DFT results

PET-MAD-S 1.6 (machine-learned potential) predicts that CaCAs<sub>2</sub> (space group R-3m) has a bulk modulus K of 33 GPa.